rhombohedral HfTaC2 (space group R-3m, #166) was studied in r2SCAN, where its Wulff-shape surface energy Σγ_hkl A_hkl/ΣA_hkl equals 1.75 J m-2, its relative area of the most exposed facet family in the Wulff construction equals 100 %, its flatness of the Wulff polyhedron equals 1, its elongation of the Wulff polyhedron equals 1, its sphericity Ψ of the equilibrium particle shape equals 0.81 and its energy of formation of a 5 nm nanocrystal equals -0.740 eV atom⁻¹.